Calculated properties

We ran r2SCAN meta-GGA on Be4ThN4 (I41/amd) and found that its volume per atom is 9.6 Å3/atom.